First-principles data

crystal; case; method; remark; thermochemical threshold energy at 0 K [eV]
IF2 + F⁻ channel of DEA to gaseous IF3; -; r2SCAN-D4//ωB97X-D3(BJ); not checked against measurements; -0.31
gas-phase dissociative ionization e⁻ + GaH2(NMe3) → GaH(NMe3)⁺ + H + 2 e⁻; -; B2GP-PLYP-D3(BJ)//ωB97X-D3(BJ); not checked against measurements; 8.53
formation of the TaHCl⁺/H⁻ ion pair in electron collisions with free TaH2Cl molecules; -; B2GP-PLYP-D3(BJ)//ωB97X-D3(BJ); not checked against measurements; 10.08
the gas-phase dissociative ionization e⁻ + InMe(OMe) → In(OMe) + CH3⁺ + 2 e⁻; -; PBE0-D3(BJ)//ωB97X-D3(BJ); not checked against measurements; 10.67
gas-phase ion-pair formation e⁻ + toluene → C7H7⁺ (SMILES Cc1[c]cccc1) + H⁻ + e⁻; -; ωB97M-V//ωB97X-D3(BJ); not checked against measurements; 11.88
gas-phase dissociative ionization e⁻ + Ir(Me-amd)(C2H4) → Ir(C2H4) + Me-amd⁺ (rearranged) + 2 e⁻; Me-amd: N,N'-dimethylacetamidinato; PBE0-D3(BJ)//ωB97X-D3(BJ); not checked against measurements; 11.79
gas-phase dissociative ionization e⁻ + ZnMe(NHMe) → ZnMe + NHMe⁺ (rearranged) + 2 e⁻; -; PBE0-D3(BJ)//ωB97X-D3(BJ); not checked against measurements; 9.18
the gas-phase dissociative electron attachment e⁻ + IrOCl2 → IrCl2⁻ + O; -; PBE0-D3(BJ)//ωB97X-D3(BJ); not checked against measurements; 1.29
LaO + Cl⁻ channel of DEA to gaseous LaOCl; -; PBE0-D3(BJ)//ωB97X-D3(BJ); not checked against measurements; 1.36
gas-phase dissociative electron attachment e⁻ + Mg(OH)(OiPr) → Mg(OiPr) + OH⁻; -; ωB97M-V//ωB97X-D3(BJ); not checked against measurements; 2.96
gas-phase dissociative ionization e⁻ + In(allyl)Me → InMe + allyl⁺ + 2 e⁻; -; PBE0-D3(BJ)//ωB97X-D3(BJ); not checked against measurements; 8.73
gas-phase dissociative ionization e⁻ + nPr → C2H5 + CH2⁺ + 2 e⁻; parent molecule: propyl radical; ωB97M-V//ωB97X-D3(BJ); not checked against measurements; 14.47
gas-phase dissociative electron attachment e⁻ + GaMe2(NMe2) → GaMe(NMe2) + CH3⁻; -; ωB97M-V//ωB97X-D3(BJ); not checked against measurements; 3.25
gas-phase dissociative electron attachment e⁻ + TaF5(NCMe) → TaF4(NCMe) + F⁻; NCMe: acetonitrile; r2SCAN-D4//ωB97X-D3(BJ); not checked against measurements; 3.02
gas-phase dissociative electron attachment e⁻ + CuCp(NH3) → Cu(NH3)⁻ + Cp; -; B2GP-PLYP-D3(BJ)//ωB97X-D3(BJ); not checked against measurements; 3.05
gas-phase ion-pair formation e⁻ + GaMeCl → GaMe⁺ + Cl⁻ + e⁻; -; r2SCAN-D4//ωB97X-D3(BJ); not checked against measurements; 7.32
formation of the AlCl⁺/SH⁻ ion pair in electron collisions with free AlCl(SH) molecules; -; PBE0-D3(BJ)//ωB97X-D3(BJ); not checked against measurements; 9.09
formation of the PH(OH)⁺/H⁻ ion pair in electron collisions with free PH2(OH) molecules; -; r2SCAN-D4//ωB97X-D3(BJ); not checked against measurements; 10.96
dissociative electron capture by NiH yielding Ni⁻ + H in the gas phase; -; PBE0-D3(BJ)//ωB97X-D3(BJ); "not checked against measurements; the double hybrid and the other functionals disagree"; 1.68
gas-phase dissociative electron attachment e⁻ + Ti(OiPr)3 → Ti(OiPr)2⁻ + OiPr; -; ωB97M-V//ωB97X-D3(BJ); not checked against measurements; 4.02
VF2 + O⁻ channel of DEA to gaseous VOF2; -; B2GP-PLYP-D3(BJ)//ωB97X-D3(BJ); not checked against measurements; 4.70
gas-phase dissociative electron attachment e⁻ + GaF3(SMe2) → GaF2(SMe2) + F⁻; -; B2GP-PLYP-D3(BJ)//ωB97X-D3(BJ); not checked against measurements; 2.20
gas-phase dissociative ionization e⁻ + SnMe2 → SnMe⁺ + CH3 + 2 e⁻; -; PBE0-D3(BJ)//ωB97X-D3(BJ); not checked against measurements; 9.08
gas-phase dissociative electron attachment e⁻ + CuCp(OH) → Cu(OH) + Cp⁻; -; ωB97M-V//ωB97X-D3(BJ); "not checked against measurements; the double hybrid and the other functionals disagree"; 0.28